CH2CHI adsorbed on Ir(111)
functional: detailed balance with unit sticking on rev-vdW-DF2
remark: this method missed its lab check on binding energies; some starts fell apart, so it may be short-lived
log10(k_des/s⁻¹) at 200 °C: -1.5
log10(k_des/s⁻¹) at 300 °C: 1.8
log10(k_des/s⁻¹) at 400 °C: 4.1

Al(CH3)3(ads) on Ni(111)
functional: detailed balance with unit sticking on optB88-vdW//rev-vdW-DF2
remark: the same calculation in rev-vdW-DF2 missed its lab check on binding energies; some starts fell apart, so it may be short-lived
log10(k_des/s⁻¹) at 200 °C: 2.8
log10(k_des/s⁻¹) at 300 °C: 5.4
log10(k_des/s⁻¹) at 400 °C: 7.1

MoOBr on Si-terminated tetragonal MoSi2(112)
functional: detailed balance with unit sticking on r2SCAN+rVV10//rev-vdW-DF2
remark: the same calculation in rev-vdW-DF2 missed its lab check on binding energies
log10(k_des/s⁻¹) at 200 °C: -42.4
log10(k_des/s⁻¹) at 300 °C: -31.8
log10(k_des/s⁻¹) at 400 °C: -24.3

HN(CH3)2 adsorbed on Si-terminated IrSi(011) (axes b < a < c)
functional: detailed balance with unit sticking on rev-vdW-DF2
remark: this method missed its lab check on binding energies
log10(k_des/s⁻¹) at 200 °C: 0.0
log10(k_des/s⁻¹) at 300 °C: 2.9
log10(k_des/s⁻¹) at 400 °C: 4.9

Si(CH3)3(OH) adsorbed on Ru(0001)
functional: detailed balance with unit sticking on r2SCAN+rVV10//rev-vdW-DF2
remark: the same calculation in rev-vdW-DF2 missed its lab check on binding energies
log10(k_des/s⁻¹) at 200 °C: 5.3
log10(k_des/s⁻¹) at 300 °C: 7.2
log10(k_des/s⁻¹) at 400 °C: 8.5

Cl adatom on Al/Ni-terminated NiAl(110)
functional: detailed balance with unit sticking on optB88-vdW//rev-vdW-DF2
remark: the same calculation in rev-vdW-DF2 missed its lab check on binding energies
log10(k_des/s⁻¹) at 200 °C: -20.5
log10(k_des/s⁻¹) at 300 °C: -14.5
log10(k_des/s⁻¹) at 400 °C: -10.3

MoO2(acac)2 adsorbed on Mo(110), acac: acetylacetonate
functional: detailed balance with unit sticking on RPBE//rev-vdW-DF2
remark: the same calculation in rev-vdW-DF2 missed its lab check on binding energies; some starts fell apart, so it may be short-lived
log10(k_des/s⁻¹) at 200 °C: -8.0
log10(k_des/s⁻¹) at 300 °C: -2.9
log10(k_des/s⁻¹) at 400 °C: 0.7

HN(CH3)2 on the silicon-terminated (021) surface of C49-phase TiSi2 (lattice parameters a < c < b)
functional: detailed balance with unit sticking on optB88-vdW//rev-vdW-DF2
remark: the same calculation in rev-vdW-DF2 missed its lab check on binding energies
log10(k_des/s⁻¹) at 200 °C: 5.7
log10(k_des/s⁻¹) at 300 °C: 7.6
log10(k_des/s⁻¹) at 400 °C: 8.9